Q: What does HSE06 give for the (1 1 0) surface plane of Sc2HfCu (space group P4/mmm, No. 123) (4.4 Å thick film)?
A: The work function Φ is 3.0 eV.

Task: estimate the LDA result for C substituting for N (site 2 of 2) in Mg3MoN3 (space group Cmcm) (1 in 12).
Answer: calculated energy gap between occupied and unoccupied states 0.000 eV

Task: estimate the r2SCAN+SOC result for ordered Zr0.875Ti0.125N (space group P4/mmm, No. 123).
Answer: density of states within about 0.4 eV of the Fermi energy 0.337 states/eV per atom

Q: What does PET-MAD-S 1.6 (machine-learned potential) give for CdSnBi2 (space group I-42d)?
A: The formation energy per atom is 0.0 eV atom⁻¹.

Q: What does LDA (VWN) give for substitutional zinc on the arsenic site (ZnAs) in ThCr2Si2-type BaRu2As2 (with 25% zinc)?
A: The density of states within about 0.4 eV of the Fermi energy is 0.552 states/eV per atom.

Task: estimate the MS0 result for the (1 0 0) surface plane of MgZn2Te3 (space group I-4m2, No. 119) (4.4 Å thick film).
Answer: ionization potential 5.7 eV

Q: What does PBEsol give for Nb5Al (space group Cmmm)?
A: The density of states within about 0.2 eV of the Fermi energy is 0.880 states/eV per atom, the shear modulus (VRH average) is 51.85 GPa, the Hill Young's modulus EH is 141.3 GPa, the VRH Poisson's ratio is 0.363, the aggregate compressional wave velocity VP is 5.520 km s⁻¹ and the shear sound speed (polycrystalline) is 2.561 km s⁻¹.

Task: estimate the r2SCAN result for In4Al3P4As3 (space group Cm, No. 8).
Answer: lattice parameter a 7.109 Å, b 4.105 Å and c lattice constant 23.61 Å